{"formula": "bare CoSi2(111), ending in a Si-Co-Si trilayer", "case": "N atom (in C2CoNO3; bonded to O and Co) of reacted Co(CO)3(NO) (split into C2CoNO3 (on Co and Si) and CO (on Co)), coverage 0.91 per nm²", "xc": "r²SCAN ΔSCF on r²SCAN+rVV10 geometries", "remark": "not checked against measurements; other products may be lower", "binding-energy shift ΔE_b of the N 1s photoemission peak after adding the work function of the surface without adsorbates, taking N attached to O and Co in gas-phase Co(CO)3(NO) as zero [eV]": -2.78, "initial-state part of the N 1s shift (relative to N bonded to O and Co in gaseous Co(CO)3(NO), after adding the adsorbate-free surface's work function) [eV]": 0.53, "final-state (screening) part of the N 1s shift (relative to N bonded to O and Co in gaseous Co(CO)3(NO), after adding the adsorbate-free surface's work function) [eV]": -3.31}
{"formula": "amorphous Al2O3 with 7.2 OH per nm²", "case": "N atom (bonded to H and 2 C, and to Al of the surface) of intact adsorbed HNEtMe, coverage 0.90 per nm²", "xc": "HSE06 ΔSCF on r²SCAN+rVV10 geometries", "remark": "not checked against measurements; one small patch, and a learned potential made the glass; the surface is metastable, as it has a lower form", "core-level N 1s binding-energy shift (relative to N bonded to H and 2 C in gaseous HNEtMe) [eV]": 1.03}
{"formula": "NH2- and NH-covered beta-phase Si3N4(0001) (6.0 and 6.0 per nm², respectively)", "case": "N atom (in C10H24MoN3; bonded to C and Mo; one of 2 alike) of the adsorbed product of the step N-H* + Mo(NtBu)2(NMe2)2 → N-Mo(NtBu)2(NMe2)* + HNMe2, surface coverage 0.67 nm⁻²", "xc": "PBEsol ΔSCF on r²SCAN+rVV10 geometries", "remark": "not checked against measurements; the product may have lower forms", "core-level N 1s binding-energy shift (relative to N bonded to C and Mo in gaseous Mo(NtBu)2(NMe2)2) [eV]": -0.81}
{"formula": "bare Cu(111)", "case": "N atom (in N2; bonded to N) of reacted N2O (split into N2 (on Cu) and O (on Cu)), coverage 1.14 per nm²", "xc": "RPBE ΔSCF on r²SCAN+rVV10 geometries", "remark": "not checked against measurements; other products may be lower", "N 1s core-level shift vs. N-bonded N in gaseous N2O (adsorbate-free surface work function added to the binding energy) [eV]": -4.06}
{"formula": "bare Si(100) slab with p(2×2) dimer buckling", "case": "N atom (bonded to 2 C and Ta; one of 3 alike) of intact adsorbed Ta(NMe2)5, surface coverage 0.85 nm⁻²", "xc": "r²SCAN ΔSCF on r²SCAN+rVV10 geometries", "remark": "not checked against measurements; partly dissociated, with a bond stretched by over 18%; at best metastable, as a reacted form is lower; less sure, as electrons probably drifted into a level that the hole pulls down", "core-level N 1s binding-energy shift (relative to N bonded to 2 C and Ta in gaseous Ta(NMe2)5, 1.45, 1.45 and 2.04 Å from its heavy neighbours) [eV]": 2.01, "final-state (screening) part of the N 1s shift (relative to N bonded to 2 C and Ta in gaseous Ta(NMe2)5, 1.45, 1.45 and 2.04 Å from its heavy neighbours) [eV]": -1.59}
{"formula": "α-cristobalite SiO2(101) with 4.9 single silanols per nm²", "case": "N atom (in C2H9N2Si; bonded to 2 H and N; accepting an H bond from O, donating an H bond to O) of the adsorbed product of the step O-SiMe2(NMe2)* + N2H4 → O-SiMe2(NHNH2)* + HNMe2 (earlier: SiMe2(NMe2)2 binds at O-H and loses NMe2 as HNMe2), coverage 0.61 per nm²", "xc": "PBEsol ΔSCF on r²SCAN+rVV10 geometries", "remark": "not checked against measurements; the product may have lower forms", "N 1s core-level shift (CLS) from the line of N with bonds to 2 H and to N in gas-phase N2H4 [eV]": -0.02}
{"formula": "hydroxyl-covered monoclinic ZrO2(-111) with a bridging OH density of 4.5 × 10¹⁴ cm⁻²", "case": "N atom (bonded to 2 C, and to Zr of the surface) of intact adsorbed pyridine, surface coverage 0.75 nm⁻²", "xc": "HSE06 ΔSCF on r²SCAN+rVV10 geometries", "remark": "not checked against measurements", "core-level N 1s binding-energy shift (relative to N bonded to 2 C in gaseous pyridine) [eV]": -0.04}
{"formula": "Ru(0001), with a quarter layer of O in hcp hollows (2×2)", "case": "N atom (in C4H12N2Si; bonded to 2 C and Si) of reacted SiH2(NMe2)2 (split into C4H12N2Si (on O and Ru) and 2 × H (on Ru)), coverage 0.99 per nm²", "xc": "r²SCAN ΔSCF on r²SCAN+rVV10 geometries", "remark": "not checked against measurements; other products may be lower", "core-level N 1s binding-energy shift (relative to N bonded to 2 C and Si in gaseous SiH2(NMe2)2, after adding the adsorbate-free surface's work function) [eV]": -0.75, "initial-state part of the N 1s shift (relative to N bonded to 2 C and Si in gaseous SiH2(NMe2)2, after adding the adsorbate-free surface's work function) [eV]": 1.14, "final-state (screening) part of the N 1s shift (relative to N bonded to 2 C and Si in gaseous SiH2(NMe2)2, after adding the adsorbate-free surface's work function) [eV]": -1.89}